Crystal  Symmetry  Theory  Remark  Magnetic moment [μB per atom]
hexagonal WMo₃Se₈  P6̄m2  r²SCAN+rVV10  -  0.00
Na3Nd5Se8  R-3m  r²SCAN  4f moments left out  0.00